DFT results

Calculations on C$_{10}$H$_8$F$_3$LiN$_4$O in P$\bar{1}$ with r²SCAN+rVV10 yield a hole mass 8° off [10$\bar{1}$] of 7.0 mₑ, a hole mass 15° off [110] of 8.0 mₑ and a hole mass 11° off [1$\bar{1}$1] of 26 mₑ.
With r2SCAN meta-GGA, we obtain for Mg4MnSe5 in C2/m a hole effective mass along b of 0.40 mₑ, a hole effective mass along the a axis of 1.7 mₑ and an effective mass of holes along c* of 4.2 mₑ.
Calculations on Fr$_2$SrF$_4$ in I4/mmm with r2SCAN meta-GGA yield a m$_h$ (∥ ab) of 27 mₑ and a m$_h$* along c of 4.3 mₑ.
With r²SCAN+rVV10, we obtain for TlCu$_2$AsCl$_6$ in R$\bar{3}$ a m$_h$ (∥ ab) of 5.2 mₑ and a m$_h$* along c of 20 mₑ.
Calculations on CuGa5S8 in C2 with r2SCAN meta-GGA yield a hole effective mass along the a axis of 0.69 mₑ, a hole effective mass along b of 2.6 mₑ and a m$_h$* along c of 4.7 mₑ.
Calculations on LiNiF$_4$ in C2/m with r²SCAN+U yield an effective mass of holes at 18° to the c-axis of 2.4 mₑ, a hole effective mass at 18 degrees from the direction perpendicular to the bc plane of 7.7 mₑ and a hole effective mass along b of 11 mₑ.
Calculations on TiGeO$_3$ in R$\bar{3}$ with r²SCAN+U+rVV10 yield a m$_h$ (∥ ab) of 0.52 mₑ and a m$_h$* along c of 0.87 mₑ.
With r2SCAN meta-GGA, we obtain for rhodium(III) fluoride in Cmc2$_1$ a hole effective mass along the a axis of 2.4 mₑ, a m$_h$* along c of 7.4 mₑ and a hole effective mass along b of 12 mₑ.
With r²SCAN+rVV10, we obtain for BiAl2Te4 in P4/nnc a m$_h$ (∥ ab) of 0.44 mₑ and a m$_h$* along c of 1.4 mₑ.
Calculations on platinum(IV) selenide in R$\bar{3}$m with r²SCAN+rVV10 yield a m$_h$ (∥ ab) of 1.4 mₑ and a m$_h$* along c of 0.60 mₑ.
With r2SCAN meta-GGA, we obtain for jadeite (NaAlSi$_2$O$_6$) an effective mass of holes at 14° to the c-axis of 3.0 mₑ, a hole effective mass at 14 degrees from the direction perpendicular to the bc plane of 7.4 mₑ and a hole effective mass along b of 8.6 mₑ.
With r2SCAN meta-GGA, we obtain for Rb$_4$ThO$_4$ in C2/m an effective hole mass along a direction tilted 14° from the normal to the a–b plane of 1.6 mₑ, a hole effective mass along b of 14 mₑ and an effective mass of holes at 14° to the a-axis of 32 mₑ.